First-principles data

| Compound | Symmetry | System | Method | Remark | Highest-frequency Γ mode without LO–TO splitting [1/cm] |
|---|---|---|---|---|---|
| ordered NiSe₀.₂₅Te₀.₇₅ | R3m | - | PET-OMat-S (machine-learned potential) | without LO-TO splitting | 258 |
| MoGe₂C₃ | P3m1 | - | DFT-HSE06 | without LO-TO splitting | 738 |
| NbAuAl | P-6m2 | on the lattice of HfAuAl | DFT-r2SCAN | without LO-TO splitting | 317 |
| InAl₂P₃ | I-4m2 | at 2 GPa | DFT-PBEsol | without LO-TO splitting | 438 |